DFT results

| formula | case | method | remark | result |
|---|---|---|---|---|
| 4H-SiC (space group P6₃mc) with 0.781% of the Si atoms replaced by As (3.8×10²⁰ cm⁻³) | uncharged dopants in a regular array, each on a quasi-cubic site next to 4 carbon atoms, r2SCAN lattice as before doping, 3m symmetry at the dopant, SOC ignored | LAK on r²SCAN geometries | not checked against measurements; another form is close in energy, and other methods may prefer it; the Fermi level is uncertain | Fermi level position above the CBM 0.196 eV |
| AlMe2Cl adsorbed on bare C54-TiSi2(001) | coverage 0.64 per nm², intact | r²SCAN+rVV10 | the thin slab distorts; the surface is metastable, as it has a lower form; at best metastable, as a reacted form is lower in r2SCAN+rVV10 | minimum Al-Ti distance between adsorbate Al and surface Ti 2.94 angstrom; minimum Cl-Ti distance between adsorbate Cl and surface Ti 2.53 angstrom; minimum C-Ti distance between adsorbate C and surface Ti 2.48 angstrom; minimum Al-Si distance between adsorbate Al and surface Si 2.45 angstrom; minimum H-Ti distance between adsorbate H and surface Ti 2.15 angstrom; largest change in d(Al–Cl) from the free to the adsorbed molecule 0.224 angstrom |
| the gas-phase dissociative ionization e⁻ + SnHCl3 → SnHCl2 + Cl⁺ + 2 e⁻ | - | CCSD(T)//ωB97X-D3(BJ) | not checked against measurements | E_th (thermochemical, 0 K) 16.66 eV |
| one Cl atom replacing one O atom in amorphous In-Ga-Zn oxide (In:Ga:Zn atomic ratio 2:1:2) | site-averaged | DD-PBE0 | a learned potential made the glass; not checked against measurements; some of its traps are shallow in r2SCAN, and may ionise in a larger cell | trap depth E_c − E_t (1-/1+) -0.54 eV |